DFT results

When Pd5Fe2 [C2/c] is calculated with EAM (force field), the compression modulus is 186 GPa.
When TiHfGe2O8 [Imm2] is calculated with PBEsol, the compression modulus is 228 GPa.
We ran MACE-MPA-0 (machine-learned potential) on BiSb6As [R3m] and found that its compression modulus is 33 GPa.
When Zr4Ru [P-1] is calculated with r2SCAN, the compression modulus is 113 GPa.
When Ga4ZnMg3 [Immm] is calculated with PBEsol, the compression modulus is 53 GPa.
We ran MACE-MPA-0 (machine-learned potential) on ZnMg5Ca8 [Cmmm] and found that its compression modulus is 22 GPa.
We ran SevenNet-l3i5 (machine-learned potential) on GaAlPt12Hf2 [I4/mmm] and found that its compression modulus is 214 GPa.
When Ti4C2SnPb [P2/m] is calculated with r2SCAN, the compression modulus is 130 GPa.
When Cu4La2As3P [Amm2] is calculated with MACE-MPA-0 (machine-learned potential), the compression modulus is 84 GPa.
We ran MACE-MPA-0 (machine-learned potential) on Nb3TaZn2N8 [R-3m] and found that its compression modulus is 188 GPa.
We ran rVV10 on Mo2SSe2Te [Cm] and found that its compression modulus is 46 GPa.
We ran PET-MAD-S 1.6 (machine-learned potential) on Al2B2P3As [P3m1] and found that its compression modulus is 102 GPa.